Calculated properties

ωB97M-V//ωB97X-D3(BJ) predicts that HfF(NH3)⁺ → HfF⁺ + NH3 (gas phase) (remark: not checked against measurements; spin-contaminated) has a dissociation energy at 0 K of 2.13 eV.